DFT results

GGA-PBEsol predicts that TiNb3Co4Cu2 (space group Amm2) (remark: doubtful: the cell and its end members may not have kept one structure) has an energy of mixing from Ti2Co2Cu and Nb2Co2Cu in the P4/mbm structure of 6.423 meV/atom.
PET-OMat-S (machine-learned potential) predicts that TiNbCo2Cu (space group Pmc2_1) (remark: doubtful: the cell and its end members may not have kept one structure) has an energy of mixing from Ti2Co2Cu and Nb2Co2Cu in the P4/mbm structure of 4.047 meV/atom.